Simulation summary

formula, space group, theory, result, experiment
PtS-type PtO, -, "PBEsol, fully quasi-harmonic", mean linear thermal expansion at 300 K in the full quasi-harmonic approximation by PBEsol 5.3 10⁻⁶/K, -
Tb2W2C3, C2/m, DFT-PBEsol, "mean linear thermal expansion at 300 K in the full quasi-harmonic approximation by PBEsol 5.5 10⁻⁶/K; share of the other modes' expansion at 300 K that stiffening modes cancel, by PBEsol 0.0 %; absolute value of the mean linear thermal expansion at 300 K by PBEsol 5.4 10⁻⁶/K", -
SrSi2-type BaSi2, -, DFT-PBEsol, "mean linear thermal expansion at 300 K in the full quasi-harmonic approximation by PBEsol 12.3 10⁻⁶/K; share of the other modes' expansion at 300 K that stiffening modes cancel, by PBEsol 0.0 %", BaSi2 (Pnma): linear thermal expansion coefficient = 8.2 10⁻⁶/K (293 to 923 K)
Sc7P3, P63mc, DFT-PBEsol, "mean linear thermal expansion at 300 K in the full quasi-harmonic approximation by PBEsol 14.8 10⁻⁶/K; share of the other modes' expansion at 300 K that stiffening modes cancel, by PBEsol 0.0 %", -